| compound | symmetry | method | formation enthalpy [eV atom⁻¹] |
|---|---|---|---|
| chalcopyrite AgAlS2 | I-42d | HSE06+D3 | -0.9 |
| CuCd<sub>2</sub>GaTe<sub>4</sub> | I-42m | r2SCAN | -0.4 |
| Sc<sub>5</sub>WRu<sub>6</sub> | Cmmm | r2SCAN | -0.6 |
| Sr<sub>4</sub>SbAsO | P4/nmm | r2SCAN | -1.8 |